DFT results

CaMgLa<sub>2</sub> (P4mm, tetragonal), (110) face, 7.8-Å-thick slab by GGA-PBEsol -> work function 3.0 eV
BaAu<sub>2</sub>GaAl (P4/nmm, tetragonal), (100) face, 4.6-Å-thick slab by GGA-PBEsol -> work function 3.3 eV
HfTaTi2Se8 (Cm), sheet, 2 layers by HSE06+D3(BJ) -> work function 5.1 eV
Hf<sub>6</sub>Sb<sub>2</sub>As, (10-10) film, approximately 13 Å thick, indexed in the unit cell of the ordered structure by MGGAC -> work function 4.2 eV
Cu2STe (I-42d), (110) surface, 3.9 Å film by GGA-PBEsol -> work function 5.4 eV
Ag<sub>4</sub>Al<sub>5</sub> (P-1, triclinic), (100) face, 8.1-Å-thick slab by HSE12 -> work function 4.1 eV
TaSi<sub>2</sub>C<sub>3</sub> (P3m1, trigonal), (11-20) face, 8.5-Å-thick slab by r²SCAN -> work function 4.3 eV
PuTe<sub>2</sub> (P4/nmm, tetragonal), (100) face, 10.9-Å-thick slab by r²SCAN -> work function 4.8 eV
Au3Cu2Ge (P4/mmm), (110) surface, 4.4 Å film by GGA-PBEsol -> work function 4.8 eV
Pd<sub>7</sub>Al<sub>3</sub> (C2/m, monoclinic), (110) face, 3.9-Å-thick slab by HSE06 -> work function 4.7 eV
L12 ScRh<sub>3</sub>, (111) face, 4.5-Å-thick slab by r2SCAN+SOC -> work function 4.5 eV
AuAgCuIn<sub>3</sub> (C2/m, monoclinic), (110) face, 14.1-Å-thick slab by r2SCAN+SOC -> work function 4.2 eV
LaAg2Zn (R-3m), (11-20) surface, 6.9 Å film by optPBE-vdW -> work function 3.7 eV
Po (Pm-3m), (311) surface, 6.0 Å film by LDA (remark: doubtful) -> work function 5.0 eV
TiCoAl (P-62m, hexagonal), (10-10) face, 19.9-Å-thick slab by r²SCAN (remark: doubtful: the cells may differ in a second way, such as a distortion that only some of them made, so their differences needn't come from the stated change) -> work function 4.4 eV
PuCu<sub>2</sub>Si<sub>2</sub> (I4/mmm, tetragonal), (100) face, 5.9-Å-thick slab by HSE06 (remark: not the ground state) -> work function 4.0 eV